## MgSc2In (space group #123)
PET-OMat-S (machine-learned potential) results
formation energy: -0.30 eV/atom

## SrCa3O8 (space group #3)
SevenNet-0 (machine-learned potential) results
formation energy: -1.95 eV/atom